Formula & Symmetry & System & Method & Result \\
\hline
NiAs-type nickel bismuthide(11$\bar{2}$0) surface & - & film thickness 6.2 Å & r²SCAN & surface energy γ 0.90 J/m² \\
monoclinic YInB$_2$N$_4$(010) surface & Cm & film thickness 7.2 Å & GGA-PBE & conduction band minimum below the vacuum level 3.14 eV \\
Ti$_3$Pb & - & thin film exposing the (0001) face, about 10 Å thick, with tin in place of the outermost lead & GGA-PBEsol & mean nearest-neighbor separation 2.782 Å; z$_{max}$ − z$_{min}$ of the atomic positions 7.530 Å; substituent–host nearest-neighbor distance in the film 2.970 Å \\
orthorhombic InAl$_4$P$_3$As$_2$ & Imm2 & - & GGA-PBEsol & cell volume per atom 22.3 A^3/atom \\
HfCr2 & P63/mmc & (10-10) surface, 8.6 Å film & r²SCAN & surface energy γ 2.83 J/m² \\
monoclinic PdTa$_2$S$_4$Se$_2$ & Cm & nanosheet, 1L & PBE+D3(BJ) & mean nearest-neighbor separation 2.435 Å; z$_{max}$ − z$_{min}$ of the atomic positions 3.844 Å; lattice constant a 3.280 Å; cell parameter along the b axis 18.33 Å \\
K2Na2OICl & I4mm & - & r²SCAN & crystallographic density D$_x$ 2.515 g cm⁻³; mean nearest-neighbor separation 2.513 Å; mean nearest-neighbour distance of I 2.925 Å; mean nearest-neighbour distance of Cl 2.853 Å \\
rhombohedral ZnSnCTe(11$\bar{2}$0) surface & R3m & film thickness 5.7 Å & GGA-PBEsol & surface energy γ 0.41 J/m² \\